Simulation summary

zinc blende ZnO co-doped with 25% Li and 25% Ga on the cation sites, stress-free, one quasi-random Zn24Li12Ga12O48 cell / LDA (remark: the same calculation in HSE06 missed its lab check) / calculated band gap (counting any defect levels): 0.9 eV
polar orthorhombic hafnia (No. 29), N–N complex (N_{O}–N_{O}), charge +3, spin 1/2, on the O site with 3 Hf at a mean 2.10 Å and the O site with 4 Hf at a mean 2.18 Å, about C1 symmetry, nucleus: Hf with 6 O at 1.96 to 2.35 Å and 2 N at 2.21 to 2.70 Å, 2.7 Å from the atom with the most spin / HSE06 (remark: the electron may be partly the host's own; the isotropic part lacks core polarization) / isotropic hyperfine coupling constant of ¹⁷⁷Hf: 67.8 MHz / ¹⁷⁷Hf dipolar HFC A_dip (A∥ = A_iso + 2A_dip): 6.88 MHz
β-silicon nitride, Rh interstitial (Rh_{i}), charge +2, spin 1/2, about Ci symmetry, nucleus: Si with 4 N at 1.72 to 1.76 Å, 3.5 Å from the atom with the most spin, mean of 2 alike / DD-PBE0 on HSE06 geometries (remark: the isotropic part lacks core polarization) / isotropic HFCC of ²⁹Si: 3.54 MHz / axial spin-dipolar term b of the ²⁹Si A-tensor (A∥ = a_iso + 2b): -0.34 MHz
m-phase HfO2 (P21/c) with a cerium content of 6.25% of all cations, clamped to the polar phase's (001) plane at +1% biaxial strain, in its own lowest orientation, one quasi-random Hf30Ce2O64 cell / PBEsol (remark: not checked against measurements) / energy referenced to the polar Pca21 film: -43.4 meV per formula unit
quartz (silicon dioxide) (No. 154), S–O complex (S_{O}–O_{i}), charge +1, spin 1/2, about C1 symmetry, nucleus: Si with 3 O at 1.57 to 1.59 Å and 1 S at 2.17 Å, 2.17 Å from the atom with the most spin / PBEsol on HSE06 geometries / Voronoi atomic spin population ρ: 0.005 electrons
SiF3N(CH3)2* dissociation to N(CH3)2* and SiF3* on the Si termination of ZrSi2(021) (c < a < b setting) / optB88-vdW//rev-vdW-DF2 (remark: the same calculation in rev-vdW-DF2 missed its lab check; DFT didn't follow the whole path) / activation energy from the adsorbed reactant: 0.57 eV / transition-state energy referenced to the vapour-phase reactant: -0.04 eV
Zn2SnO4 (P4122) containing 7.7×10²⁰ cm⁻³ substitutional Ge on Zn sites (3.12% site fraction), periodic array of neutral dopants, site beside 6 O, at the undoped r2SCAN lattice, site symmetry 2, no spin-orbit coupling / r2SCAN (remark: not checked against measurements; another form is close in energy, and other methods may prefer it) / change in VBM energy due to doping, with the host atom cores as reference: -0.029 eV / valence-band-edge spectral weight after doping: 90 % / percentage contribution of germanium to the valence band maximum (VBM): 0.0 % / dopant-induced CB edge shift (host-core reference): -0.165 eV / spectral weight retained by the conduction band edge: 97 % / fraction of the conduction band edge state on germanium: 2.4 %
Hf-site In near the a-HfO2/a-InGaZnO4 interface, 5.7 Å into the amorphous HfO2 from interface 1, at a site bonded to 7 O / HSE06 (remark: one site in one model; this method missed its lab check) / 17O isotropic hyperfine interaction at the main spin-bearing atom, charge state 0: -43.8 MHz
the gas-phase oxidative addition PtCl2(CO) + HBr → PtHBrCl2(CO) / ωB97X-D3(BJ) / ΔS of reaction at 1 bar and 298 K: -136.7 J/(mol K) / ΔZPVE from reactants to products: 7.6 kJ mol⁻¹
a free-standing (111) film of 5 cation layers cut from cubic (Fm-3m) ZrO2, at +3% biaxial strain, bare, held to its symmetry / r2SCAN+rVV10 (remark: not checked against measurements; keeps its phase only while its symmetry is held) / mean cation–anion bond length in cation layer 1 (numbered from the surface, average of the two faces): 2.218 Å / mean cation–anion bond length in cation layer 2 (numbered from the surface, average of the two faces): 2.209 Å / mean cation–anion bond length in cation layer 3 (numbered from the surface, average of the two faces): 2.218 Å
gas-phase proton-transfer reaction SiH(CH3)2(OCH3) + CH3OH → SiH(CH3)(OCH3)2 + CH4 / transition-state theory with Eckart tunneling on CCSD(T)//ωB97X-D3(BJ) (remark: the same calculation in ωB97M-V missed its lab check on rates) / log₁₀ of the second-order rate constant (cm³ molecule⁻¹ s⁻¹) in the infinite-pressure limit at 100 °C: -37.3 / log₁₀ of the second-order rate constant (cm³ molecule⁻¹ s⁻¹) in the infinite-pressure limit at 200 °C: -32.6 / log₁₀ of the second-order rate constant (cm³ molecule⁻¹ s⁻¹) in the infinite-pressure limit at 300 °C: -29.5 / log₁₀ of the second-order rate constant (cm³ molecule⁻¹ s⁻¹) in the infinite-pressure limit at 400 °C: -27.3
2H-aluminum nitride, Ti–Zn complex (Ti_{Al}–Zn_{Al}), charge +1, spin 1/2, about Cs symmetry, nucleus: Zn with 4 N at 1.95 to 2.21 Å, part of the defect, 2.21 Å from the atom with the most spin / HSE06 (remark: the isotropic part lacks core polarization) / ⁶⁷Zn isotropic hyperfine interaction A_iso: -57.3 MHz / ⁶⁷Zn dipolar hyperfine coupling T (A∥ = a_iso + 2T): 8.79 MHz
isolated Ag adatom on NH-terminated TiN(111) (1 ML NH on the sites of the next N layer) / RPBE (remark: the same calculation in r2SCAN+rVV10 missed its lab check on metal adatoms; an idealized termination) / adatom adsorption energy, E_ads = E(slab+atom) − E(slab) − E(atom): -0.331 eV
a C dangling bond (backed by three Si, a C adatom over a second-layer C) with added H near the interface of nitrided SiO2 on the polar faces of 4H-SiC, 0.4 Å into the amorphous SiO2 from interface 1, the Si face, (0001), of 4H-SiC against nitrided SiO2 / TASK (remark: one site in one model; one charge is only metastable; a lower structure may be missing; the defect moves or rebonds away from this site; a nearby site is lower; a lower state of another sort isn't counted; the same calculation in HSE06 missed its lab check) / ε(+2/+1) − E_VBM, 4H-SiC: -0.76 eV
In-Ga-Zn oxide (amorphous, 3:1:2 metal atomic ratio), O atom (bonded to 2 Ga and 2 Zn; 3.19 Å from the defect) at an O vacancy holding two H (charge 0; as two H on metals; the missing O was bonded to 2 In, 1 Ga and 1 Zn; nearest metals In at 2.0 Å, In at 2.2 Å, Ga at 2.3 Å, Zn at 2.8 Å and Ga at 3.3 Å) / HSE06 on r2SCAN geometries (remark: such values missed their lab check; a learned potential made the glass; includes a lasting rearrangement of the glass) / ¹⁷O NMR quadrupolar coupling parameter C_Q: -4.10 MHz
C54-TiSi2(001), restructured from the clean surface, after adsorbing 15.3 O per nm², 1.57 nm² cell / r2SCAN+rVV10 (remark: a rebuilt layer, which a real surface needn't reach) / pre-modification mean Bader charge, lifted surface Si bonded to 4 added O: -0.63 e / mean Bader charge after the modification, lifted surface Si bonded to 4 O of the added atoms: 3.33 e / mean intact Si–Ti back-bond length prior to modification for a raised surface Si atom that binds 4 added O: 2.698 Å / mean d(Si–Ti) of intact back bonds after modification (lifted surface Si bearing 4 added O): 2.761 Å
cubic Mo3Al (No. 223), La-on-Al substitution (La_{Al}) / RPBE on r2SCAN geometries (remark: not checked against measurements) / dissolution energy of La with elemental bulk La and Al as reference states: 5.29 eV
HfO2 (polar orthorhombic, No. 29) doped with Y and W on 6.25% and 3.12% of the cation sites respectively, stress-free, one quasi-random Hf29Y2WO64 cell, uniform polarization reversal with the polar and spacer layers swapping roles / LDA (remark: the same calculation in r2SCAN+rVV10 missed its lab check; another path to the same state is lower; real films switch at far lower fields) / forward intrinsic coercive field (maximum-slope estimate from the switching path): 18.0 MV/cm / theoretical intrinsic coercivity from the steepest slope of the polarization-reversal path, backward: 19.2 MV/cm
intermediate of the gas-phase protolysis SiH(N(CH3)2)3 + HI → SiHI(N(CH3)2)2 + HN(CH3)2, singlet, whose only reacting bonds are the old Si-N and the new H-N / ωB97X-D3(BJ) / relative entropy at 298 K and 1 bar (vs. separated reactants): -141.9 J/(mol K) / Hirshfeld charge of the first reactant fragment: 0.49 e
In-Ga-Zn oxide (amorphous, 1:2:1 metal atomic ratio), O atom (bonded to 1 In, 2 Ga and 1 Zn; to 1 In and 2 Ga without the defect; 3.66 Å from the defect) at an O vacancy (charge +2; the missing O was bonded to 2 Ga and 2 Zn; nearest metals Ga at 2.1 Å, Zn at 2.2 Å, Zn at 2.5 Å, Ga at 2.6 Å and Ga at 3.4 Å) / r2SCAN (remark: such values missed their lab check; a learned potential made the glass) / ¹⁷O NMR quadrupolar coupling parameter C_Q: -2.35 MHz / η (EFG): 0.50
amorphous InGaO_x (In/Ga = 2/1), O atom (bonded to 2 In and 1 Ga; 2.66 Å from the defect) at interstitial H (charge -1; as H on metal; nearest metals Ga at 1.6 Å, In at 2.5 Å, In at 2.8 Å, In at 3.0 Å and Ga at 3.2 Å) / r2SCAN (remark: not checked against measurements; a learned potential made the glass; usually not the lowest form at this charge; without the cell's charged background, about 0.2 eV higher per unit of positive charge; with the core hole its sign may differ) / O 1s BE shift (initial state only) vs. mean O BE of the defect-free film: -0.18 eV / initial-state O 1s core-level binding energy shift relative to the same atom in the defect-free structure: -0.22 eV
aqueous-phase [Te(C6H4O2)(OH)2], seesaw, singlet, ligand bound by 2 phenolic O; ligand, in any protonation state: catecholate / B3LYP-D4/C-PCM with no outer waters / internuclear distance between the most positively charged H and the O bonded to it: 0.976 Å / zero point energy EZP: 297.2 kJ mol⁻¹ / coordination number of the Te center: 4
substrate-free ZrO2 film 6 cation layers thick, cut parallel to the (001) plane of the antipolar Pbca crystal, indexed on a 10.1 × 5.3 × 5.1 Å cell, bare, doped with 1 Ge for Zr per 53 Å² cell, dopants in the middle layers / PBEsol on r2SCAN+rVV10 geometries (remark: not checked against measurements) / energy to incorporate germanium from rutile-structured GeO2 while expelling monoclinic ZrO2: 0.935 eV per Ge / doping-induced change in vacuum-level offset (absolute value): 0.13 eV
reactant complex of the gas-phase abstraction Ru(PhEt)(chd) + F → Ru(cyclo[C(CH2CH2)CHCHCHCHCH])(chd) + HF, doublet; PhEt: ethylbenzene, chd: 1,3-cyclohexadiene / ωB97X-D3(BJ) / distance between the C and H atoms whose bond is broken in the reaction: 1.10 Å / MBO(C–H) for the bond broken during the reaction: 0.96 / F–H distance (bond formed in the reaction): 2.58 Å / Mayer bond index of the F-H bond that the reaction creates: 0.00
reaction H2* + F* → HF* + H* on Al-terminated D023-ZrAl3(110) / optB88-vdW//rev-vdW-DF2 (remark: the same calculation in rev-vdW-DF2 missed its lab check; no saddle was found on the path) / forward barrier on the proposed reaction coordinate, measured from the reactants adsorbed apart from each other: 1.63 eV
clean AlAs(001)-c(4×4)β, reaction GaCH3(g) → GaCH3* (adsorption of a growth species), 1.28 nm² cell / r2SCAN+rVV10 (remark: a bond of the slab itself opens; its k-points omit Γ, so the gap may be too wide) / slab HOMO before adsorption w.r.t. the vacuum level: -5.33 eV / vacuum-aligned LUMO of the slab without the adsorbate: -4.16 eV / post-adsorption slab HOMO vs. E_vac: -4.94 eV / lowest unoccupied orbital energy of the slab–adsorbate system, relative to vacuum: -4.13 eV
In-Ga-Zn oxide (amorphous, 5:1:3 metal atomic ratio), Zn atom (bonded to 4 O and 1 H; to 5 O without the defect; 1.72 Å from the defect) at an O vacancy holding two H (charge 0; as two H on metals; the missing O was bonded to 2 In, 1 Ga and 1 Zn; nearest metals Zn at 2.1 Å, Ga at 2.1 Å, In at 2.2 Å, In at 2.3 Å and In at 3.4 Å) / HSE06 on r2SCAN geometries (remark: such values missed their lab check; a learned potential made the glass) / nuclear quadrupole coupling constant C_Q of ⁶⁷Zn: 15.2 MHz
cubic SrTiO3 (Pm-3m), Er on Ti's site / HSE06 / nearest-neighbour Er–O distance, charge state +1: 2.13 Å / displacement of Er from the lattice site in charge state +1: 0.12 Å / nearest-neighbour Er–O distance, charge state -1: 2.14 Å / displacement of Er from the lattice site in charge state -1: 0.00 Å
V_O close to the interface in SiO2/Si(001) model 3, 5.7 Å into the amorphous SiO2 from interface 1, total charge +1, reaction: Si-H-Si → Si-Si + H on a nearby anion / r2SCAN + harmonic transition-state theory (remark: one path at one site in one model; only H's modes are counted; no tunnelling; not checked against measurements) / deuterium kinetic isotope effect (kH/kD) on the forward rate constant at 125 °C: 1.6 / deuterium kinetic isotope effect (kH/kD) on the forward rate constant at 400 °C: 1.5 / reverse-rate isotope ratio, H over D, at T = 125 °C: 3.4 / reverse-rate isotope ratio, H over D, at T = 400 °C: 2.1
zinc blende Zn0.67Mg0.33O with Ca on 16.7% of the cation sites, stress-free, one quasi-random Zn24Mg16Ca8O48 cell / PBEsol (remark: not checked against measurements) / ΔE relative to wurtzite: 39.6 meV per formula unit
amorphous In-Ga-Zn oxide (In:Ga:Zn = 2:3:1), O atom (bonded to 2 In and 1 Ga; 3.28 Å from the defect) at interstitial H (charge -1; as a hydroxyl; nearest metals Ga at 2.3 Å, Ga at 2.3 Å, Ga at 2.7 Å, In at 2.8 Å and In at 2.9 Å) / r2SCAN (remark: such values missed their lab check; a learned potential made the glass; metals trap two of the electrons, and in HSE06 such forms are almost never as stable as charge +1) / ¹⁷O NMR quadrupolar coupling parameter C_Q: 5.35 MHz / η (EFG): 0.62
one Au adatom at the A step of Ru(0001), the step with a square microfacet / RPBE (remark: the same calculation in r2SCAN+rVV10 missed its lab check on barriers) / hopping activation energy on the upper side of the step, on the terrace: 0.096 eV / diffusion barrier for hopping along the lower step edge: 0.336 eV / E_hop for descent over the step (from the upper edge): 0.176 eV / Ehrlich-Schwoebel (ES) barrier, hopping mechanism, as descent saddle minus terrace saddle: 0.008 eV